Formula	Symmetry	Functional	Remark	Result
I4/mcm Pt3Ge(101) on P42/mnm MoO2(100)	-	r²SCAN+rVV10	-	interface separation energy 1.46 J m-2; shortest distance across the interface 1.83 Å; V_CPD -0.880 eV
WSe2(0001) (P6_3/mmc)/ScAlN2(100) (Pmc2_1) [wurtzite (11-20)] heterojunction	-	r²SCAN+rVV10 with HSE06 band edges	-	VBO (WSe2 relative to ScAlN2) -0.695 eV; CBO (WSe2 relative to ScAlN2) -3.49 eV
NaNb0.75Ta0.25O3/SrGe0.25Ti0.75O3 heterostructure on a (001) KTa0.5Nb0.5O3 substrate	-	a dielectric-dependent hybrid + SOC	this method failed a lab check: barrier for electrons	CBO (SrGe0.25Ti0.75O3 relative to NaNb0.75Ta0.25O3) 0.428 eV
P-3m1 SrMg2As2(0001) on F-43m AlSb(111)A, fit 2	-	r²SCAN+rVV10	-	interface separation energy 1.16 J m-2; shortest distance across the interface 2.65 Å; dipole potential step across the interface -1.04 eV
ZnO/Mg0.125Zn0.875O on Cd0.125Zn0.875O(10−10)	-	HSE06 + SOC	this method failed a lab check: barrier for holes	VBO (ZnO relative to Mg0.125Zn0.875O) 0.0911 eV
film of PtGe on CdSe(0001)	-	r²SCAN with HSE06 band edges	this method failed a lab check: a barrier's change between two contacts on one III–V crystal; this method failed a lab check: a barrier's change between two nitrides or other such compounds on Si or Ge	ΦBn 0.298 eV; ΦBp 1.12 eV
Y3Ru in contact with HfO2	-	r2SCAN	a learned potential made the glass	work function Φ of the detached electrode 2.93 eV
Pm-3n W(100) on P-1 Ca2V2O7(101)	-	r²SCAN+rVV10 with HSE06 band edges	this method failed a lab check: a barrier's change between two metals on one substrate	ΦBn 0.750 eV; ΦBp 3.76 eV
InGa2N3	Cmc2_1, No. 36	r2SCAN	-	ΔEf -0.5 eV per atom
HfPtZn2	F-43m, No. 216	r2SCAN	-	calculated bandgap energy 0.0 eV
ScPt(110) (Pm-3m) on KF(100) (Fm-3m), coincidence cell 2	-	r²SCAN+rVV10	-	shortest distance across the interface 2.14 Å; dipole potential step across the interface 3.55 eV
LaCuO2(01-12) (R-3m) on BaTiO3(100) (P4mm)	-	r²SCAN+rVV10	-	interface separation energy 1.68 J m-2; shortest distance across the interface 1.85 Å; dipole potential step across the interface -0.814 eV
Sb(0001) (R-3m) on CaAg(001) (Cmcm)	-	r²SCAN+rVV10	-	interface separation energy 1.28 J m-2; shortest distance across the interface 2.75 Å; V_CPD 1.05 eV
Co(0001)/HfO2(001) (tetragonal zirconia type)	-	r²SCAN+rVV10 with HSE06 band edges	-	ΦBn 1.88 eV
TmNiSb(110) (F-43m) on CuNbO3(110) (C2/m)	-	r²SCAN+rVV10	-	interface separation energy 1.51 J m-2; shortest distance across the interface 1.89 Å; dipole potential step across the interface -1.42 eV
I222 Ag2BaSnS4(001) on C2/c Ta2O5(111)	-	r²SCAN+rVV10	-	interface separation energy 0.723 J m-2; shortest distance across the interface 2.68 Å; dipole potential step across the interface -0.108 eV